Simulation summary

Formula & System & Method & Result \\
\hline
SiH2Cl adsorbed on Si-terminated IrSi(011) (axes b < a < c) precovered with 4.4 PF3 per nm² & 1.57 nm² cell & rev-vdW-DF2 & smallest bond length between Si of the adsorbate and Ir of the surface 2.32 Å; smallest bond length between Cl of the adsorbate and Si of the surface 2.37 Å; longest Si–H bond in the adsorbed species 1.49 Å; Si-Cl bond length of the adsorbed species 2.24 Å \\
SiHF adsorbed on Ir(100) & - & rev-vdW-DF2 & smallest bond length between Si of the adsorbate and Ir of the surface 2.38 Å; F-Si bond length of the adsorbed species 1.61 Å; Si-H bond length of the adsorbed species 1.49 Å \\